Within DFT-PBEsol, the band of the bend of NH bonded to three Ga (12 modes per cell) on GaN(101̄0) slab with a single H adsorbed on every top-layer N and a single NH₂ on every top-layer Ga (in-plane cell area of 1.0 nm²) (remark: not checked against measurements; rough, from few k-points) is found to have a total in-plane IR intensity per cell (both components added) of 1700 km/mol.